RPBE//rev-vdW-DF2 predicts that the reaction H2* → 2 H* on Ru(0001) precovered with 2.5 MeCp per nm² (simulation cell of 1.59 nm² in the surface plane) (remark: not checked against measurements; an adsorbed state may be short-lived) has a reaction energy with each species adsorbed separately of -0.80 eV.
rev-vdW-DF2 on r2SCAN+rVV10 geometries gives the reaction Si-N + H2S → Si-SH + H-N of one molecule with one Si-N bond in amorphous SiOCN with 11% H (modelled as Si40O40N18C10H14) (at one 1.75 Å bond picked for a low product, with the attacked Si bonded to 2 O and 2 N, and the leaving N to 3 Si at angles of 125° and 126° to the bond) (remark: the same calculation in r2SCAN+rVV10 missed its lab check on reaction energies; the glass is a bond-switching model) a reaction energy ΔE referenced to the isolated molecule and the bare glass, negative if favorable of -0.58 eV.
optB88-vdW//rev-vdW-DF2 predicts that the surface reaction SiF2_ads → SiF_ads + F_ads on tetragonal MoSi2(110) terminated by both Mo and Si atoms (remark: not checked against measurements) has a reaction energy with each species adsorbed separately of 0.44 eV.
r2SCAN+rVV10//rev-vdW-DF2 predicts that the surface reaction SiH4* → SiH3* + H* over Mo(110) in the presence of 2.3 adsorbed acac groups per nm² (1.75 nm² cell, acac: acetylacetonate) (remark: not checked against measurements; an adsorbed state may be short-lived; it may split as it lands; the layer has a lower arrangement that the search missed) has a reaction energy with each species adsorbed separately of -0.44 eV.
rev-vdW-DF2 predicts that CH3CH(CH3)NCHCH3* → CH3CH(CH3)NCCH3* + H* on the Ni/Si-terminated NiSi(010) surface (lattice parameters b < a < c) (remark: not checked against measurements) has a reaction energy with each species adsorbed separately of -0.01 eV.
RPBE//r2SCAN+rVV10 predicts that the etch step (*O)3Si(OH) + HF(g) + NH3(g) → (*O)2SiF(OH) + *OH + NH3(g) (HF breaking the Si-O back bond, with NH3 as the proton's relay) on hydroxylated (101) surface of α-cristobalite SiO2 with 4.9 single silanol groups nm⁻² (lateral cell area of 1.63 nm²) (remark: not checked against measurements; the product is barely a minimum) has a reaction energy with products still adsorbed, relative to the separated reactants of 0.39 eV.
HSE06-D3(BJ)//r2SCAN+rVV10 gives the ligand transfer F* + HCl → Cl* + HF, which hands Cl to the added Ga atom (originally bonded to 6 F) on GaF3(01-12) with a single GaF3 unit added (lateral cell area of 2.01 nm²) (remark: not checked against measurements; a surface atom is also pulled from its site; the product has a lower form) a ΔE (separated reactants → separated products) of -0.18 eV and a desorption energy of the product molecule of 1.26 eV.
r2SCAN+rVV10 predicts that the reaction Si-H + H2 → Si-H + H2 of one molecule with one Si-H bond in amorphous SiCN:H with a hydrogen content of 21 at.% (simulation cell Si46N32C26H28) (at one Si–H bond of length 1.49 Å chosen for a low saddle-point energy, with nearest neighbours 1 H, 1 N and 2 C for the attacked atom and 1 Si for the leaving atom) (remark: this method missed its lab check on reaction energies; the glass is a bond-switching model; this glass's gap and easiest reactions may be those of defects; an exchange, so it measures only a rearrangement of the glass) has a ΔE_rxn (vs. free molecule + empty glass, by-product removed to the gas phase, negative = favourable) of 0.00 eV.
rev-vdW-DF2 predicts that SiHCl3* → SiHCl2* + Cl* on Si-terminated IrSi(011) (b < a < c) with 5.1 F nm⁻² preadsorbed (simulation cell of 1.57 nm² in the surface plane) (remark: not checked against measurements) has a reaction energy with each species adsorbed separately of -0.63 eV.
HSE06-D3(BJ)//r2SCAN+rVV10 predicts that the ligand transfer F* + HBr → Br* + HF, which hands Br to a top In atom (originally bonded to 3 O and 3 F) on F-covered bixbyite In2O3(111) with 3.4 F atoms per nm² (lateral cell area of 1.78 nm²) (remark: not checked against measurements) has a ΔE (separated reactants → separated products) of -0.82 eV, a reaction energy with products still adsorbed, relative to the separated reactants of -1.35 eV and a desorption energy of the product molecule of 0.53 eV.
ωB97M-V//r2SCAN+rVV10 predicts that the reaction Ga(CH3)3(g) + NH2* → NH(Ga(CH3)2)* + CH4(g) (exchange with a surface group; the two bonds swap partners) at a surface Al atom on AlN (10-10) surface, otherwise clean (H on an adjacent N, 1.23 nm² surface cell) (remark: not checked against measurements; other bonds change too; the reference surface relaxed to a lower form; the surface rearranged as it relaxed) has an energy of the separated products relative to the separated reactants of -1.67 eV and an energy change from separated reactants to products still adsorbed on the surface of -1.34 eV.
optB88-vdW//rev-vdW-DF2 gives CH2CHC* → CHCHC* + H* over the clean Al-terminated D023-ZrAl3(110) surface (remark: not checked against measurements) a reaction energy with each species adsorbed separately of 0.13 eV.
optB88-vdW//rev-vdW-DF2 gives the AlH2(CH3)* → AlH(CH3)* + H* step on a θ-CuAl2(101) slab with mixed Al/Cu termination (remark: this method puts whole depositions too far uphill) a reaction energy with each species adsorbed separately of -0.06 eV.
r2SCAN+rVV10//rev-vdW-DF2 gives cleavage of SiH3* into SiH2* and H* on CsCl-structured RuSi(110) with Ru/Si termination and 14.4 preadsorbed Si per nm² (simulation cell of 0.97 nm² in the surface plane) (remark: not checked against measurements; the surface itself rearranges) a reaction energy with each species adsorbed separately of -0.16 eV.
optB88-vdW//rev-vdW-DF2 gives the reaction CCCHO* → CHCC* + O* on Rh(100) (remark: not checked against measurements) a reaction energy with each species adsorbed separately of 0.54 eV.
optB88-vdW//rev-vdW-DF2 gives Al(CH3)3* → Al(CH3)2* + CH3* on Al-terminated Al3Ti(110) with 3.6 CH3CH(CH3)O nm⁻² preadsorbed (simulation cell of 1.4 nm² in the surface plane) (remark: this method puts whole depositions too far uphill; an adsorbed state may be short-lived; the layer rearranges into a higher form than its reference, and a lower one may exist) a reaction energy with each species adsorbed separately of -0.43 eV.
optB88-vdW//rev-vdW-DF2 predicts that the reaction Sc(MeCp)3* + H* → Sc(MeCp)2* + MeCpH* on Sc/Si-terminated ScSi(010) (axes c < a < b) (MeCpH: 1-methylcyclopentadiene) (remark: this method puts whole depositions too far uphill; an adsorbed state has a lower form, perhaps behind a barrier) has a reaction energy with each species adsorbed separately of -0.30 eV.
r2SCAN+rVV10 predicts that the reaction Cl* + H* → HCl(g) (recombinative desorption) at two bonded surface atoms (Al-Cl and Sb-H) on otherwise clean AlSb(110) (1.61 nm² cell) (remark: not checked against measurements) has a reaction energy ΔE_r to the isolated products of 1.67 eV, a ΔE(ads. products), pre-desorption reaction energy of 1.30 eV and a desorption energy E_des (gaseous product) of 0.37 eV.
r2SCAN+rVV10//rev-vdW-DF2 predicts that the reaction Ir(C2H4)2(Cp)* → Ir(cyclo[CCHCHCHCH])(C2H4)2* + H* on Ir(100) (remark: this method puts whole depositions too far uphill; an adsorbate's ring lies on the surface, and has nearly left its metal) has a reaction energy with each species adsorbed separately of -3.82 eV.
rev-vdW-DF2//r2SCAN+rVV10 predicts that the etch step (*Ge)(*GeH)GeBr2 + Br2(g) → (*Ge)GeBr3 + *GeHBr (Br2 breaking the Ge-Ge chain bond; once the site has reacted with 1 HBr) on Ge(110), with one H on each top Ge atom (1.36 nm² cell) (remark: not checked against measurements; other bonds change too) has an E(product) − E(separated reactants) of -2.01 eV.
rev-vdW-DF2//r2SCAN+rVV10 predicts that the reaction O-Zr(NEtMe)3* + H2O → O-Zr(NEtMe)2(OH)* + HNEtMe (co-reactant's ligand exchange; following O-H* + Zr(NEtMe)4 → O-Zr(NEtMe)3* + HNEtMe; the grafted Zr is bonded to one O and one OH of the surface) on a-Ta2O5 with 4.7 OH/nm² (1.27 nm² slab cell) (remark: not checked against measurements; one patch of a glass that a learned potential made; other bonds change too) has an energy of the separated products relative to the separated reactants of -0.22 eV, an energy change from separated reactants to products still adsorbed on the surface of -1.11 eV and a desorption energy E_des (gaseous product) of 0.90 eV.
r2SCAN+rVV10//rev-vdW-DF2 predicts that SiBr* + H* → HBr* + Si* on W(110) (remark: not checked against measurements) has a reaction energy with each species adsorbed separately of 1.83 eV.
RPBE//rev-vdW-DF2 predicts that the reaction AlH(acac)* → Al(acac)* + H* on Al/Ru-terminated RuAl(110) (acac: acetylacetonate) (remark: this method puts whole depositions too far uphill) has a reaction energy with each species adsorbed separately of 0.17 eV.
r2SCAN+rVV10//rev-vdW-DF2 gives Pt(111): SiH2OC(CH3)(CHC(CH3)(O))* -> SiHOC(CH3)(CHC(CH3)(O))* + H* (remark: not checked against measurements) a reaction energy with each species adsorbed separately of -1.31 eV.
HSE06-D3(BJ)//r2SCAN+rVV10 gives the etch step (*Br)(*P)GaBr2 → the surface without it + GaBr3(g) (GaBr3 leaving; once the site has reacted with 3 Br2) on clean GaP(110) (lateral cell area of 1.25 nm²) (remark: not checked against measurements) an overall reaction energy to the desorbed products of 1.48 eV.
PBE0-D3(BJ) on r2SCAN+rVV10 geometries predicts that the reaction Sn-O + H2O → Sn-OH + H-O of one molecule with one Sn-O bond in ZnSnO3 glass (for one 2.15 Å Sn–O bond chosen for a low-energy transition state, attacked Sn bonded to 6 O, leaving O bonded to 2 Sn and 1 Zn at 102° and 103° to that bond) (remark: the same calculation in r2SCAN+rVV10 missed its lab check on reaction energies; a learned potential made the glass; other bonds change too; the search is unsure in glasses with a metal; the attacked bond doesn't fully break) has a reaction energy ΔE referenced to the isolated molecule and the bare glass, negative if favorable of -0.09 eV.
r2SCAN+rVV10//rev-vdW-DF2 predicts that the reaction NiCl2* + Si* → NiCl* + SiCl* on Si-terminated NiSi2(111) precovered with 15.6 Si per nm² (simulation cell of 1.15 nm² in the surface plane) (remark: this method puts whole depositions too far uphill; an adsorbed state may be short-lived; it may split as it lands; the surface itself rearranges) has a reaction energy with each species adsorbed separately of -0.61 eV.
optB88-vdW//rev-vdW-DF2 predicts that the reaction cyclo[CH(SiI)CHCHCHCH]* → (Cp)* + SiI* on Si-terminated HfSi(210) (axes b < c < a) (remark: not checked against measurements) has a reaction energy with each species adsorbed separately of -0.31 eV.
HSE06-D3(BJ)//r2SCAN+rVV10 predicts that the reaction CH3* + H* → CH4(g) (recombinative desorption) at two bonded surface atoms (Ga-CH3 and N-H) on otherwise clean Al0.5Ga0.5N(10-10) (1.27 nm² cell) (remark: not checked against measurements; one random arrangement of the alloy) has a reaction energy ΔE_r to the isolated products of 1.72 eV, a ΔE(ads. products), pre-desorption reaction energy of 1.40 eV and a desorption energy E_des (gaseous product) of 0.31 eV.
rev-vdW-DF2 gives the reaction Al(EtCp)* → Al* + (EtCp)* on Al-terminated Ni2Al3(10-11) (remark: this method puts whole depositions too far uphill) a reaction energy with each species adsorbed separately of -0.77 eV.
rev-vdW-DF2 predicts that bond scission in Mo(NH2)(CO)4* to give Mo(CO)4* and NH2* on a β-Mo2N(001) slab terminated by Mo and N atoms (remark: this method puts whole depositions too far uphill; a ligand is bound by another atom than usual; a bond is so stretched that an adsorbate may be little more than its pieces) has a reaction energy with each species adsorbed separately of 0.40 eV.
rev-vdW-DF2 on r2SCAN+rVV10 geometries gives the reaction B-N + H2S → B-SH + H-N of one molecule with one B-N bond in sp²-bonded amorphous phase of BN (for one representative 1.42 Å B–N bond, attacked B coordinated by 3 N, leaving N by 3 B, at 102° and 115° to the breaking bond) (remark: the same calculation in r2SCAN+rVV10 missed its lab check on reaction energies; the glass is a bond-switching model; the attacked bond doesn't fully break) a reaction energy ΔE referenced to the isolated molecule and the bare glass, negative if favorable of 0.69 eV.